First-principles data

Crystal & System & Method & Remark & Mass per unit volume [g/cm³] & Effective polar phonon frequency ω$_{eff}$ [1/cm] \\
\hline
m-phase Hf$_{0.5}$Zr$_{0.5}$O$_2$ with P21/c symmetry & on a (101) polar-phase template at -3% epitaxial strain, in its own energetically favored orientation, one Hf$_{16}$Zr$_{16}$O$_{64}$ quasirandom configuration & r2SCAN+rVV10 & the monoclinic phase is strongly distorted & 8.011 & 297 \\
tetragonal (P42/nmc) ZrO2 with Ca on 3.12% of the cation sites and compensating vacancies on 1.56% of the O sites & stress-free, one quasi-random Zr31CaO63 cell & r2SCAN+rVV10 & - & 5.982 & 214 \\